Simulation summary

[DFT (r2SCAN)] NbP [I4_1md], freestanding NW (wire axis ∥ [110], D = 1.25 nm), 36 atoms/cell, cell formula Nb18P18 (remark: partly reconstructed from the ideal cut; magnetic here, unlike the bulk, perhaps spuriously; functionals differ widely on its moments; its moments gain little, and may vanish with more k-points): N(E_F) = 0.280 states/(eV atom)